First-principles data

Within r²SCAN, the W-vacancy pair (W_Hf–V_Hf) in m-hafnium oxide (total magnetic moment 1 μB for q = +1 and 0 μB for q = 0, metastable configuration at q = 0) (remark: one charge is never the lowest (negative U)) is found to have a configuration-coordinate difference ΔQ between the q = +1 and q = 0 equilibrium geometries of 4.27 amu^½ Å and a maximum ionic displacement between the +1 and 0 charge states of 0.37 Å. Within HISS, a Sc-for-Y substitution in cubic yttrium oxide (6-fold O-coordinated Y site, mean distance 2.28 Å, total magnetic moment 0 μB for q = 0 and 1 μB for q = -1) is found to have a configuration-coordinate difference ΔQ between the q = 0 and q = -1 equilibrium geometries of 2.83 amu^½ Å and a maximum ionic displacement between the 0 and -1 charge states of 0.14 Å. Within HSE06, Ca on Ga's site next to a vacancy of Ga in wurtzite GaN [P63mc] (net spin 1 μB at charge -1 and 2 μB at charge -2, in a metastable form at charge -1) (remark: may be a broken-symmetry spin state; one charge is never the lowest (negative U); the pair isn't bound at some charges) is found to have a configuration-coordinate difference ΔQ between the q = -1 and q = -2 equilibrium geometries of 2.29 amu^½ Å and a maximum ionic displacement between the -1 and -2 charge states of 0.25 Å. Se on As's site next to interstitial H in zinc-blende GaAs [F-43m] (net spin 0 μB at charge +2 and 1 μB at charge +1, in a metastable form at charge +1) was studied in HSE06 (remark: one charge is never the lowest (negative U); the pair isn't bound at some charges), where its configuration-coordinate difference ΔQ between the q = +2 and q = +1 equilibrium geometries equals 3.12 amu^½ Å and its maximum ionic displacement between the +2 and +1 charge states equals 0.23 Å. The Ge-Sn pair (Ge_Si–Sn_Si) in low quartz (silica) (total magnetic moment 0 μB for q = 0 and 1 μB for q = -1) was studied in HSE06 (remark: the same atoms are lower as another defect), where its configuration-coordinate difference ΔQ between the q = 0 and q = -1 equilibrium geometries equals 5.72 amu^½ Å and its maximum ionic displacement between the 0 and -1 charge states equals 0.63 Å. Within r²SCAN, a Ni-for-Ge substitution in tetragonal germanium dioxide (total magnetic moment 0 μB for q = 0 and 1 μB for q = -1) is found to have a configuration-coordinate difference ΔQ between the q = 0 and q = -1 equilibrium geometries of 1.10 amu^½ Å and a maximum ionic displacement between the 0 and -1 charge states of 0.11 Å. Within HSE06, a W interstitial defect in α-alumina [R-3c] (total magnetic moment 1 μB for q = +3 and 2 μB for q = +2, metastable configuration at q = +3) (remark: one charge is never the lowest (negative U); the same atoms are lower as another defect) is found to have a configuration-coordinate difference ΔQ between the q = +3 and q = +2 equilibrium geometries of 0.97 amu^½ Å and a maximum ionic displacement between the +3 and +2 charge states of 0.09 Å. oxygen vacancy near the a-HfO2/a-Al2O3 interface (3-coordinated site (all Al) in amorphous Al2O3, 5.0 Å away from interface 1) was studied in HSE06 (remark: one site in one model; includes a wider rearrangement of the stack; a lower state of another sort isn't counted; not converged with the cell's size; an unsure charge correction; a lower structure may be missing; this method missed its lab check; includes rebonding), where its configuration-coordinate difference ΔQ between the +2 and 0 charge states equals 28.2 amu^½ Å. Within HSE06, an N vacancy near the interface of pseudomorphic Al0.5Ga0.5N on GaN(0001) (1.5 Å into the Al0.5Ga0.5N from interface 2, the N face, (000-1), of GaN against Al0.5Ga0.5N, at a site bonded to 2 Al + 2 Ga) (remark: one site in one model; this method missed its lab check) is found to have a configuration-coordinate difference ΔQ between the +3 and +1 charge states of 7.4 amu^½ Å. The B-C pair (B_Si–C_N) in beta-silicon nitride (N site in a shell of 3 Si, mean radius 1.74 Å, charge states -1 and -2 with net moments of 1 μB and 0 μB respectively, the -1 state being metastable) was studied in DD-r²SCAN (remark: the pair isn't bound at some charges), where its configuration-coordinate difference ΔQ between the q = -1 and q = -2 equilibrium geometries equals 0.92 amu^½ Å and its maximum ionic displacement between the -1 and -2 charge states equals 0.08 Å. Within r²SCAN, Na on C's site in C [Fd-3m] (net spin 1 μB at charge -2 and 0 μB at charge -3) (remark: an unsure charge correction) is found to have a configuration-coordinate difference ΔQ between the q = -2 and q = -3 equilibrium geometries of 0.67 amu^½ Å and a maximum ionic displacement between the -2 and -3 charge states of 0.12 Å. Within HSE06, the Mg-vacancy pair (Mg_Hf–V_O) in HZO [Pc] (on the O sublattice with 2 Hf and 1 Zr neighbours, average bond length 2.11 Å, total magnetization 0 μB for q = 0 and 1 μB for q = -1) is found to have a configuration-coordinate difference ΔQ between the q = 0 and q = -1 equilibrium geometries of 2.91 amu^½ Å and a maximum ionic displacement between the 0 and -1 charge states of 0.23 Å.